DFT results

PBEsol on HSE06 geometries run on cubic indium(III) phosphide (F-43m), O_P-V_In pair, charge -1, spin 1/2, about Cs symmetry, nucleus: P with 4 In at 2.56 to 2.58 Å, 4.06 Å from the atom with the most spin, mean of 2 alike (remark: the isotropic part lacks core polarization; in a test radical the isotropic part was over 25% off the all-electron value) finished: isotropic ³¹P hyperfine coupling a = 28.9 MHz, axial ³¹P hyperfine coupling b (A∥ = a + 2b) = 17.2 MHz